First-principles data

Task: estimate the TM result for Al3AgNiCo [I4/mmm] (I4/mmm chemical order, 80% hetero-pairs) (remark: doubtful: it includes the strain energy of another functional's geometry).
Answer: energy relative to the I4/mmm order with 100% unlike pairs -5.653 meV/atom